Calculated properties

Compound  Symmetry  Case  Theory  Remark  Calculated band gap Eg [eV]
YLiS₂  R3̄m  -  vdW-DF3-opt2  -  1.81
TiTa4Mo  C2/m  -0.75% uniaxial strain along [100]  DFT (PBEsol)  -  0.00
KNaIn2I4  P2/m  -  SCAN  -  2.65
half-Heusler BiRhHf  -  -  DD-PBE0  -  0.45
In₂Y₂Se  C2/m  -  MS1  -  0.00
ordered In₀.₂₅Al₀.₇₅P₀.₂₅Sb₀.₇₅  R3m  -  DD-r2SCANH+SOC  -  0.90
Rh₂TaB₄  Immm  -  HISS  -  0.00
Bi₂TmO₄Br  P4/mmm  -0.75% (001) biaxial strain  HISS  doubtful: the run may have ended in a false, metastable or unconverged electronic or spin state  0.00